crystal; space group; method; result
Ti3Pt2Zn; Pmma; PBEsol; density of states N(E) averaged over approximately E_F ± 0.4 eV 0.956 states/eV per atom
TiS2; I41/amd; vdW-DF2; calculated energy separation between the highest filled and lowest empty states 0.000 eV